Computed values

We ran r²SCAN+rVV10 on C$_{18}$H$_{20}$N$_{8}$O$_{2}$Pt (P-1, no. 2) and found that its volume per atom is 9 A^3/atom. When NaPd$_{3}$H$_{2}$ (Cmmm, no. 65) is calculated with DFT-r2SCAN, the volume per atom is 11 A^3/atom. When W$_{3}$Fe$_{3}$N (Fd-3m, no. 227) is calculated with DFT-r2SCAN, the volume per atom is 12 A^3/atom. We ran DFT-r2SCAN on Tl$_{2}$U$_{3}$HfO$_{12}$ (R-3m, no. 166) and found that its volume per atom is 19 A^3/atom. We ran DFT-r2SCAN on V$_{5}$W$_{4}$Zn (P4/mmm, no. 123) and found that its volume per atom is 14 A^3/atom. We ran r²SCAN+rVV10 on Tl$_{4}$CePu$_{3}$Se$_{8}$ (R-3m, no. 166) and found that its volume per atom is 30 A^3/atom. When Ba$_{8}$Pd$_{2}$As (P-1, no. 2) is calculated with r²SCAN+rVV10, the volume per atom is 44 A^3/atom. When TbDyCl3 (C2/m) is calculated with r²SCAN+rVV10, the volume per atom is 25 A^3/atom.